Simulation summary

Ag2Ca5Cu (#55) | r²SCAN | width of hyperbolic range 0.00 eV | mean interband ε2 from 800 to 2500 nm 35
Cs(C2HO4)(C2H2O4)·2H2O (#2) | r2SCAN+rVV10 | electron effective mass 5.60 electron masses